First-principles data

* ZnGaInO4 (P2/m, #10), Sn(In)-Zn(Ga), Ga and Zn ordered in rows, charge +1, spin 1/2, on the In site with 6 O at a mean 2.19 Å, about Cs symmetry, nucleus: O with 3 Zn at 1.97 to 1.98 Å and 1 Ga at 2.00 Å, 2.61 Å from the atom with the most spin: hybrid DFT (HSE06) ¹⁷O principal hyperfine coupling constant (smallest in magnitude) 3.01 MHz, intermediate-magnitude principal value of the ¹⁷O hyperfine tensor 3.05 MHz, ¹⁷O A-tensor eigenvalue of largest magnitude -40.0 MHz, core contribution to the ¹⁷O Fermi contact term 12.1 MHz
* wurtzite ZnO (P6_3mc, #186), point defect As(O), charge 0, spin 1/2, about Cs symmetry, nucleus: O with 4 Zn at 1.96 to 1.98 Å, 3.32 Å from the atom with the most spin, mean of 2 alike: hybrid DFT (HSE06) ¹⁷O principal hyperfine coupling constant (smallest in magnitude) -8.11 MHz, intermediate-magnitude principal value of the ¹⁷O hyperfine tensor -8.31 MHz, ¹⁷O A-tensor eigenvalue of largest magnitude -22.4 MHz, core contribution to the ¹⁷O Fermi contact term 3.78 MHz
* sapphire (Al2O3), point defect C(O), charge -1, spin 1/2, about C2 symmetry, nucleus: O with 4 Al at 1.86 to 1.94 Å, 2.9 Å from the atom with the most spin, mean of 2 alike: hybrid DFT (HSE06) ¹⁷O principal hyperfine coupling constant (smallest in magnitude) -7.82 MHz, intermediate-magnitude principal value of the ¹⁷O hyperfine tensor -7.86 MHz, ¹⁷O A-tensor eigenvalue of largest magnitude -15.6 MHz, core contribution to the ¹⁷O Fermi contact term 1.75 MHz
* monoclinic HfO2, point defect C(i), charge +3, spin 1/2, about C1 symmetry, nucleus: O with 4 Hf at 2.10 to 2.26 Å, 3.01 Å from the atom with the most spin: hybrid DFT (HSE06) (remark: this charge is never the stable one) ¹⁷O principal hyperfine coupling constant (smallest in magnitude) -2.39 MHz, intermediate-magnitude principal value of the ¹⁷O hyperfine tensor -2.47 MHz, ¹⁷O A-tensor eigenvalue of largest magnitude -10.9 MHz, core contribution to the ¹⁷O Fermi contact term 2.05 MHz
* alpha-quartz SiO2 (P3_221, #154), N(O)-Cu(i), charge +1, spin 1/2, about C1 symmetry, nucleus: O with 2 Si at 1.63 to 1.64 Å, 2.64 Å from the atom with the most spin: hybrid DFT (HSE06) ¹⁷O principal hyperfine coupling constant (smallest in magnitude) -8.54 MHz, intermediate-magnitude principal value of the ¹⁷O hyperfine tensor -8.86 MHz, ¹⁷O A-tensor eigenvalue of largest magnitude -16.7 MHz, core contribution to the ¹⁷O Fermi contact term 1.69 MHz
* monoclinic ZrO2 (P2_1/c, #14), point defect Sb(Zr), charge 0, spin 1/2, about C1 symmetry, nucleus: O with 3 Zr at 2.15 to 2.27 Å and 1 Sb at 2.28 Å, 2.28 Å from the atom with the most spin: hybrid DFT (HSE06) (remark: this charge is never the stable one) ¹⁷O principal hyperfine coupling constant (smallest in magnitude) -36.6 MHz, intermediate-magnitude principal value of the ¹⁷O hyperfine tensor -36.8 MHz, ¹⁷O A-tensor eigenvalue of largest magnitude -63.7 MHz, core contribution to the ¹⁷O Fermi contact term 6.75 MHz
* ordered Hf0.5Zr0.5O2 (Pc, #7), point defect Al(Hf), polar orthorhombic phase, Hf and Zr in alternate (001) planes, charge 0, spin 1/2, about C1 symmetry, nucleus: O with 2 Hf at 2.01 to 2.23 Å and 1 Zr at 2.17 Å, 2.67 Å from the atom with the most spin: hybrid DFT (HSE06) (remark: a lower, rearranged state exists) ¹⁷O principal hyperfine coupling constant (smallest in magnitude) -1.40 MHz, intermediate-magnitude principal value of the ¹⁷O hyperfine tensor -1.61 MHz, ¹⁷O A-tensor eigenvalue of largest magnitude -30.6 MHz, core contribution to the ¹⁷O Fermi contact term 8.09 MHz
* hexagonal La2O3 (P-3m1, #164), point defect V(La), charge -2, spin 1/2, about Cs symmetry, nucleus: O with 4 La at 2.36 to 2.53 Å, 2.98 Å from the atom with the most spin: hybrid DFT (HSE06) (remark: this charge is never the stable one; the state is in doubt) ¹⁷O principal hyperfine coupling constant (smallest in magnitude) 1.05 MHz, intermediate-magnitude principal value of the ¹⁷O hyperfine tensor 1.17 MHz, ¹⁷O A-tensor eigenvalue of largest magnitude -13.6 MHz, core contribution to the ¹⁷O Fermi contact term 4.10 MHz
* bixbyite In2O3 (Ia-3), Mg on In's site, charge 0, spin 1/2, on the In site with 6 O at a mean 2.19 Å, about C2 symmetry, nucleus: O with 1 Mg at 2.09 Å and 3 In at 2.22 to 2.49 Å, with the most spin, mean of 2 alike: hybrid DFT (HSE06) (remark: a lower, rearranged state exists) ¹⁷O principal hyperfine coupling constant (smallest in magnitude) 16.5 MHz, intermediate-magnitude principal value of the ¹⁷O hyperfine tensor 17.9 MHz, ¹⁷O A-tensor eigenvalue of largest magnitude -202 MHz, core contribution to the ¹⁷O Fermi contact term 64.1 MHz
* zircon-type HfSiO4, point defect B(Si), charge 0, spin 1/2, about Cs symmetry, nucleus: O with 1 B at 1.63 Å and 2 Hf at 2.30 to 2.37 Å, with the most spin: hybrid DFT (HSE06) ¹⁷O principal hyperfine coupling constant (smallest in magnitude) 73.9 MHz, intermediate-magnitude principal value of the ¹⁷O hyperfine tensor 74.4 MHz, ¹⁷O A-tensor eigenvalue of largest magnitude -309 MHz, core contribution to the ¹⁷O Fermi contact term 109 MHz
* Si2N2O (Cmc2_1, #36), O(N)-H(i), charge -1, spin 1/2, about C1 symmetry, nucleus: O with 2 Si at 1.63 Å, part of the defect, 3.88 Å from the atom with the most spin: hybrid DFT (HSE06) (remark: this charge is never the stable one) ¹⁷O principal hyperfine coupling constant (smallest in magnitude) -2.38 MHz, intermediate-magnitude principal value of the ¹⁷O hyperfine tensor -2.39 MHz, ¹⁷O A-tensor eigenvalue of largest magnitude -3.47 MHz, core contribution to the ¹⁷O Fermi contact term 0.05 MHz
* anatase TiO2, point defect Fe(Ti), charge +2, spin 2, about Cs symmetry, nucleus: O with 1 Fe at 1.86 Å and 2 Ti at 1.99 to 2.01 Å, 1.86 Å from the atom with the most spin: hybrid DFT (HSE06) (remark: a lower, rearranged state exists) ¹⁷O principal hyperfine coupling constant (smallest in magnitude) -1.89 MHz, intermediate-magnitude principal value of the ¹⁷O hyperfine tensor 5.00 MHz, ¹⁷O A-tensor eigenvalue of largest magnitude -12.4 MHz, core contribution to the ¹⁷O Fermi contact term 1.12 MHz